At the DFT-r2SCAN level, Zr3HfCsAs2Te4 (space group Pm) shows a volume of 31.2 Å³ per atom. At the DFT-r2SCAN level, AlBiSe2 (space group I4/mcm) shows a volume of 27.4 Å³ per atom. At the r²SCAN+rVV10 level, Mo2AsTe4 (space group P-3m1) shows a volume of 25.6 Å³ per atom. According to optB86b-vdW, BiAgO2 (space group R-3m) has a volume of 18.5 Å³ per atom.